Calculations on an α-In2Se3-type monolayer of In2S2Se (S-In-Se-In-S from the bottom) (relaxed from a polar start, fourfold metal below and sixfold above) with PBEsol with spin-orbit coupling (remark: not checked against measurements; another form is lower than the polar one) yield a valence band maximum relative to the vacuum above (at Γ) of -6.492 eV and a conduction band minimum relative to the vacuum above (at Γ) of -5.843 eV.
With r²SCAN+rVV10, we obtain for the etch step (*NH)2(*O)SiF + H2O(g) → (*NH)2SiF(OH) + *OH (H2O breaking the Si-O back bond) on Si2N2O (amorphous, surface groups per nm²: 1.7 NH2, 3.4 OH, 3.4 NH) (Si site with initial bond lengths Si–F 1.59 Å, Si–O 1.64 Å, Si–N 1.69 and 1.71 Å, 1.64 Å bond cleaved, 1.18 nm² cell) (remark: its edge-sharing tetrahedra may be unusually reactive; one patch of a glass that a learned potential made; one site of one small amorphous model; the surface is metastable, as it has a lower form) a length of the new Si-O bond in the product of 1.62 Å and a length of the new O-H bond in the product of 0.99 Å.